Calculated properties

Within N12, ordered ScHf₀.₅Zr₁.₅Al₃ (P1, #1) (remark: doubtful: it includes the strain energy of another functional's geometry) is found to have a total energy with respect to the Imm2 configuration with 33% unlike-atom pairs of -3.316 meV atom⁻¹.